Simulation summary

RbMgSb (P4/nmm) by LDA → lowest zone-center optical phonon frequency (negative if imaginary) 63.98 cm-1